SbTeO (I4/mmm, No. 139)
functional: SevenNet-l3i5 (machine-learned potential)
formation energy per atom: -0.60 eV per atom

Al4Si2SeS (Aem2)
functional: HSE06
formation energy per atom: -0.37 eV per atom

C13H10N4O5 (C2)
functional: r2SCAN+D3(BJ)-ATM
electron effective mass m*: 3.63 m0

CBrN (I4mm, No. 107), pressurized to 4 GPa
functional: optB88-vdW
mean atomic volume: 19.8 A^3/atom

SrBi2TiO6 (R3, No. 146)
functional: HSE06
k at 589 nm: 0.000

CdAsI (P2_1/m, No. 11), (001) plane strained biaxially by +1.5%
functional: HSE06+D3(BJ)
calculated band gap: 0.00 eV

Sn2Cu5S7 (C2, No. 5), +2.4% equibiaxial strain in (100), other strain components zero
functional: WC
DOS near EF (about ±0.4 eV): 0.388 states/eV per atom
strain energy: 11.48 meV per atom
average of the two in-plane principal stresses (tension taken as positive): 3.714 GPa

α-CF4 (C2/c), at 1.5 GPa
functional: LMBJ
calculated band gap: 16.47 eV

Sr4O2TeSe (Amm2)
functional: PBEsol
mean atomic volume: 26.3 A^3/atom

ordered Ga0.5Al0.5Bi (Pmm2, No. 25), (001) plane strained biaxially by +3%
functional: BEEF-vdW
calculated band gap: 0.00 eV

In2Al4PSb5 (P3m1, No. 156), using the In2Ga4PSb5 cell parameters
functional: HSE06
calculated smallest valence-to-conduction band gap at the same k-point: 0.281 eV
median of the energy distribution of optical transitions: 4.048 eV

Mn2Fe4CoNi5 (Pmm2), -1% uniaxial strain along [010]
functional: PBEsol
net spin moment: 1.23 μB per atom